First-principles data

| Crystal | Space group | Case | Method | Remark | Surface energy [J/m2] |
|---|---|---|---|---|---|
| orthorhombic InGaN$_2$(100) slab | Pmn2$_1$, #31 | 10.2 Å slab | PET-OMat-S (machine-learned potential) | - | 1.24 |
| monoclinic ZrTiGeSi$_3$(100) slab | C2, #5 | 8.7 Å slab | PBEsol | - | 1.73 |
| hcp elemental ruthenium(10-10) slab | - | 9.3 Å slab | AM05 | doubtful: it includes the strain energy of another functional's geometry | 3.57 |
| corundum-type dititanium trioxide(0001) slab | R-3c, #167 | 6.9 Å slab | PBEsol | - | 1.84 |
| PdNi2 | C2/c | (001) surface, 6.3 Å film | vdW-DF | doubtful: it includes the strain energy of another functional's geometry | 1.50 |
| GaAl2As3 | Imm2 | (010) surface, 18.1 Å film | r2SCAN | doubtful: it includes the strain energy of another functional's geometry | 0.88 |
| Hf3Si2 | P4/mbm | (100) surface, 3.5 Å film | PBEsol | - | 2.63 |
| tetragonal Ca$_3$Hg$_2$(100) slab | P4/mbm, #127 | 8.4 Å slab | PBEsol | - | 0.74 |